Within r2SCAN meta-GGA, KAcHfO4 (I4mm) is found to have an energy offset between the first and second valence bands of 0.09 eV.
Within r2SCAN meta-GGA, SrNpIrO6 (P-31c) is found to have an effective mass of conduction electrons within the a–b plane of 15 m_e and an electron effective mass along the c axis of 7.2 m_e.
Within r2SCAN meta-GGA, CaBiRhO6 (P-31c) is found to have a DOS(E_F) of 0.23 per eV per atom.
Within r2SCAN+rVV10, Ag4CuCl5 (R3m) is found to have a formation energy per atom of -0.58 eV per atom.
Within r2SCAN meta-GGA, LaMgRh2Si2 (P-3m1) is found to have a volume-specific absorption cross-section σ_abs/V of a small sphere in H₂O (400–700 nm) of 20 μm²/μm³ and a volume-specific absorption cross-section σ_abs/V of a small sphere in H₂O (700–1350 nm) of 8.8 μm²/μm³.
La3Ir2Ga4 (C2/m) was studied in r2SCAN meta-GGA, where its optical dielectric constant (real part, 633 nm) equals -0.48 and its imaginary part of the dielectric function at 633 nm equals 18.
Within r2SCAN meta-GGA, La2YScO6 (P21/c) is found to have an electron DOS effective mass of 2.0 m_e, a 300 K effective density of conduction-band states N_C of 6.9e+19 cm⁻³, an E_CB2 − E_CB1 of 0.26 eV, an effective mass of holes of 3.1 m_e, a m*_DOS,h of 6.9 m_e and an effective density of states in the valence band at room temperature of 4.5e+20 cm⁻³.
TlMnCr2O8 (C2/m) was studied in r2SCAN+U, where its mean Mn spin magnetic moment including the spin polarization it induces equals 4 Bohr magnetons.
Sr3AgSi2 (Pnma) was studied in r2SCAN meta-GGA, where its volume equals 30.0 A^3/atom.
Within r2SCAN+rVV10, PtAuSe4 (C2/m) is found to have an ε_2 at 3 eV excluding the intraband (Drude) term of 10 and an ε_2 at 5 eV excluding the intraband (Drude) term of 5.2.
Zr3BrCl7 (P3m1) was studied in HSE06 hybrid DFT, where its calculated minimum direct band gap equals 1.63 eV.
V2AuN (R-3m) was studied in r2SCAN meta-GGA (remark: With all its spins parallel, the crystal lies 21 meV per spin above this order in r2SCAN, which is far less than in the model. So its spins don't follow the model, and none of these values can be relied on), where its mean V spin magnetic moment including the spin polarization it induces equals 0.88 Bohr magnetons.
Within r2SCAN meta-GGA, Li2Pd2Cd2InSn (P-4m2) is found to have a volume of 17.3 A^3/atom.
ternary skutterudite Ge3Ir2S3 was studied in r2SCAN meta-GGA, where its band gap pressure coefficient equals -11.4 meV/GPa, its calculated band gap volume deformation potential equals 1.53 eV and its modulus of hydrostatic compression equals 134 GPa.
SmRh2Si2 (I4/mmm) was studied in r2SCAN meta-GGA, where its volume equals 16.6 A^3/atom.
Within r2SCAN meta-GGA, YCoNiB2 (I-4m2) is found to have a Ni-site V_zz of -0.30 ×10²¹ V/m², an electric field gradient asymmetry η at the nickel nucleus of 0.00, a size of the Ni NMR quadrupolar coupling C_Q of 1.17 MHz, a highest-frequency Ni NQR line of 0.586 MHz, a B-site V_zz of 0.80 ×10²¹ V/m² and an electric field gradient asymmetry η at the boron nucleus of 0.42.